DFT results

trigonal Se | r2SCAN | theoretical band gap: 1.3 eV; vs experiment: band gap 1.79 eV (hexagonal (grey, metallic), 300 K)
ordered Ge₁.₅Si₁.₅N₄ [C2], +3% shear strain between [010] and [001] | HSE06@PBE | theoretical band gap: 4.6 eV
ordered Sn₀.₅Ge₀.₅ [Imm2], +1.2% uniaxial strain along [010] | LAK | theoretical band gap: 0.0 eV
CdY₂Te₄ [Fd3̄m], at 1.5 GPa | LDA | theoretical band gap: 0.0 eV
FeBi₂CeO₆ [R3], at 20 GPa | PBEsol | theoretical band gap: 0.0 eV
GaB₂N₃ [Imm2], +0.8% biaxial strain in the (001) plane | LDA | theoretical band gap: 3.0 eV
HfO2 [P42/nmc], +1.5% shear strain between [100] and [001] | SCAN | theoretical band gap: 5.3 eV; vs experiment: unstrained HfO2 (phase not stated): band gap 5.65 eV (indirect)
wurtzite SiGe [P63mc], -2.25% uniaxial strain along [1-100] | LDA (remark: doubtful: so small a gap may close between the k-points) | theoretical band gap: 0.0 eV; vs experiment: Si0.5Ge0.5 (alloy, amorphous): optical gap 1.45 eV (film, hydrogenated a-Si,Ge:H, about 50 at.% Ge, glow discharge, Tauc plot)